Within HSE06, a neutral Ca-site vacancy (V<sub>Ca</sub>) in SrCaIr<sub>2</sub>Si<sub>2</sub> in #99 (24-atom supercell, referenced to the pure elements) (remark: doubtful: it includes the strain energy of another functional's geometry) is found to have a defect formation energy of 2.29 eV.